- a-InGaZnO4, Zn atom (bonded to 5 O; to 6 O without the defect; 2.90 Å from the defect) at interstitial H (charge -1; as H on metal; nearest metals Zn at 1.7 Å, In at 2.1 Å, Zn at 2.9 Å, Ga at 3.0 Å and In at 3.2 Å): DFT (r2SCAN) (remark: not checked against measurements; a learned potential made the glass; usually not the lowest form at this charge; includes a lasting rearrangement of the glass; without the cell's charged background, about 0.2 eV higher per unit of positive charge; with the core hole its sign may differ) Zn 1s binding energy shift without final-state effects, relative to the Zn average in the defect-free film -0.10 eV, defect-induced initial-state shift in the Zn 1s binding energy of the same atom 0.39 eV